formula  symmetry  system  functional  remark  result
PtMo  Pmma  +1.2% shear strain between [010] and [001]  HSE06  -  N(E) within ~0.2 eV of E_F 0.401 states/eV per atom; average Fermi velocity 5.769 10⁵ m/s; energy relative to the unstrained structure 0.985 meV/atom; τ_shear 1.750 GPa
TiRh3  Pm-3m  +3% uniaxial strain along [001], other dimensions held  PBEsol  -  N(E) within ~0.2 eV of E_F 0.963 states/eV per atom; average Fermi velocity 3.931 10⁵ m/s; energy relative to the unstrained structure 14.26 meV/atom; longitudinal stress in uniaxial tension (+) or compression (−) 10.67 GPa
PbCaK2O4  P2/m  -  PBEsol  -  transverse sound velocity v_t of the polycrystalline aggregate 2.898 km s⁻¹; elastic-constant Debye temperature T_D 383.9 K
In3Ga5N8  P3m1  -  r2SCAN  without LO-TO splitting  top zone-centre optical mode 725 1/cm